| Compound | Symmetry | Theory | Lowest optical phonon at the zone centre (negative if imaginary) [cm⁻¹] |
|---|---|---|---|
| orthorhombic Bi₂Se₅ | #43 | r²SCAN | 11.60 |